Calculations on the removal of one hydrogen atom from an isolated SnHBr<sub>2</sub> molecule to leave SnBr<sub>2</sub> with ωB97M-V//ωB97X-D3(BJ) (remark: not checked against measurements) yield a bond dissociation energy at 0 K of 1.12 eV.